Computed values

- BiPd4Sb12 (space group P1, No. 1): r²SCAN volume 25.5 Å³/atom
- AgAsSe2 (space group Cc, No. 9): r²SCAN formation energy -0.13 eV/atom; vs expt.: AgAsSe2 (phase not stated): formation enthalpy = -54.4 kJ/mol (298 K, EMF)
- Bi2O2S (space group Amm2): r2SCAN+D4 formation energy -1.04 eV/atom
- IrRuLa2C4 (space group Pc, No. 7): r²SCAN volume 15.1 Å³/atom